Calculated properties

- Fe4 Hf1 Mg1 (F-43m), neutral antisite Fe on the Hf sublattice, 24-atom cell: DFT (PBEsol) mean outward relaxation of the nearest neighbours around the defect -0.037 Å, maximum atomic displacement in the host lattice 0.088 Å
- aluminum tetraoxycarbide (Al4CO4) (Cmc2_1), P substitutional on Al (site 1 of 3), 6.25% P: HSEsol calculated largest spacing between adjacent energy levels near the Fermi level 2.550 eV, calculated electronic gap between occupied and empty levels 2.550 eV